Q: What does r²SCAN+rVV10 give for the reaction Ru(tmm)(CO)3 → Ru(tmm)(CO)2* + CO* (Ru(tmm)(CO)3 = tricarbonyl(trimethylenemethane)ruthenium) at a full inhibitor layer of aniline (bound by aniline → C6H6N* + ½ H2; 2.0 per nm²) on bare Co(0001) (1.47 nm² cell) (remark: not checked against measurements; the inhibitors move aside, over an unknown barrier)?
A: The reaction energy to the adsorbed products, relative to the separated reactants is -1.84 eV.

Q: What does optB88-vdW//rev-vdW-DF2 give for SiH<sub>2</sub>OCH(CH<sub>2</sub>N(CH<sub>3</sub>)<sub>2</sub>)(CH<sub>3</sub>)* → dmap* + SiH<sub>2</sub>* on Ni-terminated δ-Ni<sub>2</sub>Si(100) (b < a < c) (dmap: 1-dimethylamino-2-propoxide) (remark: not checked against measurements)?
A: The reaction energy at infinite separation of the adsorbed species is 0.53 eV.

Task: estimate the HSE06-D3(BJ)//r²SCAN+rVV10 result for the reaction RuO4 → RuO4* (in which the surface's Si-N bond parts) at a full inhibitor layer of HCOOH (bound by HCOOH + NH2* → CHO2* + NH3; 4.3 per nm²), less one molecule per cell, on NH<sub>2</sub>/NH-terminated amorphous Si<sub>3</sub>N<sub>4</sub> (4.3 NH<sub>2</sub>/nm², 4.3 NH/nm²) (1.16 nm² surface unit cell) (remark: not checked against measurements; its edge-sharing tetrahedra may be unusually reactive; one patch of a glass that a learned potential made; other bonds change too; the slab has a lower form).
Answer: reaction energy to the adsorbed products, relative to the separated reactants -0.43 eV

Task: estimate the optB88-vdW//rev-vdW-DF2 result for the conversion of adsorbed CH<sub>3</sub>NCH and adsorbed oxygen into adsorbed CH<sub>3</sub>NC and adsorbed OH on Cu(111) (remark: not checked against measurements).
Answer: reaction energy at infinite separation of the adsorbed species -0.46 eV